DFT results

r²SCAN gives silver substituted for silicon at the (011) twin boundary in C54-structured TiSi2 (substituting for Si 1.1 Å from the boundary plane, one solute atom per 1.13 nm², with a the shortest axis and c the longest) (remark: not checked against measurements) a segregation energy from a substitutional site in bulk TiSi2 (negative if bound) of -0.37 eV.
r²SCAN predicts that substitutional Mn on the Ti site at the coherent C54 TiSi2(001)/O-terminated α-quartz SiO2(0001) interface (substituting on the most compressed Ti site, one solute atom per 0.59 nm², matched at 1:1 surface cells, rotated by 0.1°, SiO2 strained by -2.9% and -3.4%, with a the shortest axis and c the longest) (remark: not checked against measurements; an idealized interface, with no sites tried inside the SiO2) has a segregation energy from a substitutional site in bulk TiSi2 (negative if bound) of 0.03 eV.
r²SCAN predicts that P substituting for Ti at the coincidence interface of C54 TiSi2(001) with Si-terminated 3C-SiC(111) (substituting on the most compressed Ti site, one solute atom per 0.59 nm², matched at 3:7 surface cells, rotated by 10.7°, SiC strained by 1.6% and 1%, with a the shortest axis and c the longest) (remark: not checked against measurements; an idealized interface, with no sites tried inside the SiC; the two sides sheared, so it depends on the coverage) has a segregation energy from a substitutional site in bulk TiSi2 (negative if bound) of -1.28 eV.
r²SCAN predicts that Si substituting for Ti at the metastable form of the coincidence interface of C54 TiSi2(001) with N-terminated TiN(111) (substituting on the most open Ti site, one antisite atom per 1.38 nm², matched at 7:19 surface cells, rotated by 4.2°, TiN strained by -3.1% and -3.6%, with a the shortest axis and c the longest) (remark: not checked against measurements; an idealized interface, with no sites tried inside the TiN; the clean interface may be only metastable) has a segregation energy from a substitutional site in bulk TiSi2 (negative if bound) of -1.83 eV.
r2SCAN+rVV10 predicts that Cl substituting for Ti at the coincidence interface of C54 TiSi2(001) with two sheets of graphene (substituting for Ti 0.6 Å from the interface plane, one solute atom per 0.59 nm², matched at 1:4 surface cells, rotated by 0.1°, graphene strained by -2.8% and -3.4%, with a the shortest axis and c the longest) (remark: not checked against measurements; an idealized interface, with no sites tried inside the graphene; the solute relaxes over 1 Å off that site) has a segregation energy from a substitutional site in bulk TiSi2 (negative if bound) of -4.23 eV.